{"formula": "Ni5Be", "sg": "P2/m", "xc": "r2SCAN", "remark": "the magnetic order is undecided", "site magnetic moment (max.) [μB]": 0.81, "saturation magnetization [T]": 0.54, "modulus of the electron spin polarization P(E_F) [%]": 64, "E(lowest non-FM order) − E(FM) [meV per magnetic atom]": 2}
{"formula": "Cu2O, doped with 10^18.5 cm⁻³ Li, grown at 750 °C with anion share 1", "xc": "VASP (PBEsol with hybrid band edges)", "base-10 logarithm of the compensating charge per cubic centimeter": 18.82, "supersaturation (μ − μ_sat) [eV]": -0.433}
{"formula": "(10-14) MgTiN2 surface", "sg": "R-3m, no. 166", "xc": "r2SCAN", "surface formation energy [J/m²]": 1.21}
{"formula": "Cu: the Cu(111) surface with 3 O and 3 H added, structure 4bb6c1", "xc": "Our DFT code (PBEsol)", "net change in energy since the start [eV]": -3.82}
{"formula": "beta-zirconium monosilicide", "sg": "Cmcm, no. 63", "xc": "r2SCAN+rVV10", "calculated density [g cm⁻³]": 5.66, "energy relative to the most stable decomposition products [meV/atom]": -105, "cohesive energy per atom [eV atom⁻¹]": 6.40, "density of states at the Fermi level [per eV per atom]": 0.24, "measured": "ZrSi (phase not stated): density = 5.56 g/cm³ (X-ray)"}
{"formula": "N,N-dimethylgermanamine (120 °C)", "xc": "Our DFT code (PBE-D3)", "transition-state energy on oxide [eV]": 0.00, "energy change for the reaction on oxide [eV]": -0.33, "log₁₀ S (selectivity for oxide)": 7.18, "common logarithm of the covered fraction of the less reactive surface": -6.66}
{"formula": "(0001) KCu4Sb2 surface", "sg": "R-3m, no. 166", "case": "alternative slab cut", "xc": "r2SCAN", "surface formation energy [J/m²]": 0.57}
{"formula": "Pt5InP", "sg": "P4/mmm, no. 123", "xc": "r2SCAN", "net magnetic moment μ [μB per atom]": 0.00}